| formula | case | functional | remark | result |
|---|---|---|---|---|
| H-doped Σ7 (321)[1̄11] symmetric tilt grain boundary in bcc W | one solute per 0.94 nm² of boundary area | RPBE | only its sign in r2SCAN was checked against measurements | Rice-Wang ΔW_sep per solute, most favorable free-surface site on either side of the fracture (< 0 embrittling) -0.95 eV |
| Rh at the Mo Σ3 (112) symmetric tilt GB with [11̄0] tilt axis (bcc) | one solute per 0.73 nm² of boundary area | DFT-PBEsol | only its sign in r2SCAN was checked against measurements | Rice-Wang ΔW_sep per solute, most favorable free-surface site on either side of the fracture (< 0 embrittling) -0.47 eV |
| Cu_Ni substitutional defect at the Σ5 (310)[001] symmetric tilt GB in NiSi₂ (fluorite) | one solute per 0.92 nm² of boundary area | DFT-r2SCAN | not checked against measurements; the fracture surfaces are metastable; the cut leaves faces that lie above the crystal's plain ones | change in ideal work of separation per segregant atom, Rice-Wang thermodynamic model, segregant remaining at its as-fractured site (negative if embrittling) 0.16 eV; change in work of separation per unit area (solute left in its as-cleaved position) 0.03 J/m^2; as-cleaved fracture-surface segregation energy relative to substitutional solute in bulk NiSi₂ (negative = attractive) -1.29 eV |
| W substituting for Ni at the coincidence interface of NiAl(110) with Ru(0001) | one solute atom per 0.93 nm², matched at 8:15 surface cells, rotated by 30°, Ru strained by -0.2% and -2.2% | DFT-r2SCAN | this method missed its lab check; an idealized interface, with no sites tried inside the Ru; the conductor would break within itself first | Rice-Wang strengthening energy per solute atom (positive = strengthening, negative = embrittling), solute remaining on the Ru surface 1.16 eV; ΔW_sep (solute on the Ru fracture surface) 0.20 J/m^2 |